DFT results

Compound; Space group; Functional; Result
Mo₃Nb; #71; r²SCAN; "spin polarization of the current (negative for minority spin) 0.00 %; minimum plasma energy ħω_p over all directions 6.95 eV; largest plasma energy ħω_p along any direction 7.79 eV; ρλ figure of merit 8.0 10⁻¹⁶ Ω m²; resistivity × electron MFP, best axis 7.2 10⁻¹⁶ Ω m²; ρλ along the worst axis 9.3 10⁻¹⁶ Ω m²"
Sn₆LaSr; #166; r²SCAN; "spin polarization of the current (negative for minority spin) 0.00 %; minimum plasma energy ħω_p over all directions 3.57 eV; largest plasma energy ħω_p along any direction 5.63 eV; ρλ figure of merit 18.0 10⁻¹⁶ Ω m²; resistivity × electron MFP, best axis 12.2 10⁻¹⁶ Ω m²; ρλ along the worst axis 23.6 10⁻¹⁶ Ω m²"
Sb₂Br₉; #164; r2SCAN+rVV10; "spin polarization of the current (negative for minority spin) 0.00 %; rms group velocity of electrons at the Fermi energy 4.23 10⁵ m/s; minimum plasma energy ħω_p over all directions 0.75 eV; ρλ figure of merit 90.9 10⁻¹⁶ Ω m²; resistivity × electron MFP, best axis 66.2 10⁻¹⁶ Ω m²; ρλ along the worst axis 359.1 10⁻¹⁶ Ω m²"
GaRu₃Sr₂; #166; r²SCAN; "spin polarization of the current (negative for minority spin) -35 %; minimum plasma energy ħω_p over all directions 3.52 eV; largest plasma energy ħω_p along any direction 4.95 eV; ρλ figure of merit 12.7 10⁻¹⁶ Ω m²; resistivity × electron MFP, best axis 10.4 10⁻¹⁶ Ω m²; ρλ along the worst axis 22.6 10⁻¹⁶ Ω m²"